{"compound": "the gas-phase ligand exchange PtH(CH3)(cod) + BH3 → PtH2(cod) + BH2CH3", "system": "cod: 1,5-cyclooctadiene", "method": "transition-state theory with Eckart tunneling on PBE0-D3(BJ)//ωB97X-D3(BJ)", "remark": "not checked against measurements; overstated, as the saddle lies below the reactants", "log10 of the high-pressure-limit rate constant (cm³ molecule⁻¹ s⁻¹) at 100 °C": -10.7, "log10 of the high-pressure-limit rate constant (cm³ molecule⁻¹ s⁻¹) at 200 °C": -11.4, "log10 of the high-pressure-limit rate constant (cm³ molecule⁻¹ s⁻¹) at 300 °C": -11.8, "log10 of the high-pressure-limit rate constant (cm³ molecule⁻¹ s⁻¹) at 400 °C": -12.0}